Computed values

## Ta8CP3 (space group P422)
SevenNet-l3i5 (machine-learned potential) results
E_form: -0.53 eV/atom

## CoAu₃Sn₄ (space group P3̄m1)
MACE-MPA-0 (machine-learned potential) results
volume: 21.8 Å³ per atom

## Mn₆CoAl (space group P4/mmm)
SevenNet-l3i5 (machine-learned potential) results
remark: without LO-TO splitting
maximum zone-center phonon frequency (no LO-TO splitting): 309 1/cm

## Ca2InBi5 (space group I4/mmm)
PBEsol results
N(E) within ~0.2 eV of E_F: 0.522 states/eV per atom

## Mn₂CoInN (space group P4/mmm), -2% biaxial strain in the (001) plane
HSE06 results
calculated electronic band gap: 0.00 eV

## Ta8Pb (space group I4/mmm)
PET-OMat-S (machine-learned potential) results
bulk modulus K: 162 GPa

## UFeSe3 (space group Cmcm)
PBEsol+SOC results
remark: doubtful
N(E) within ~0.2 eV of E_F: 1.754 states/eV per atom
highest spin moment of any atom: 1.604 μ_B
largest absolute orbital contribution to an atom's magnetic moment: 2.304 μ_B

## Cu2ZnHfSe3Te (space group Cm)
PBEsol results
Hf-site bond length averaged over the 4 nearest neighbours: 2.641 Å

## Ru₄PtNi (space group Pm), Pm order
PBEsol results
volume: 13.2 Å³ per atom

## VCoSb (space group F4̄3m), spins parallel
HSE06 results
calculated electronic band gap: 0.00 eV

## Ag₂Cu₃PdSn₂ (space group Pm)
r²SCAN results
density ρ: 9.687 g/cm3
average nearest-neighbor distance: 2.718 Å
lattice parameter along the a axis: 4.850 Å
lattice parameter b: 4.515 Å
c-axis lattice parameter: 5.873 Å
β angle of the conventional unit cell: 90.09 degrees

## Ti₄FeAu (space group P4/mmm)
r²SCAN results
density ρ: 7.929 g/cm3
average nearest-neighbor distance: 2.694 Å
lattice parameter along the a axis: 2.967 Å
c-axis lattice parameter: 10.57 Å
Fe-site bond length averaged over the 8 nearest neighbours: 2.559 Å